Within PBE0, Ti on the Zr site adjacent to Y on the Zr site in monoclinic ZrO2 (remark: the host may rearrange around Ti_Zr–Y_Zr(+1)) is found to have a donor level (0/+1) above E_v of 0.70 eV.
Within r2SCAN meta-GGA, the (10-11) surface of LuCuO2 (P63/mmc) (ending in half a plane of Lu over O) is found to have a computed E_g(surface) of 1.62 eV.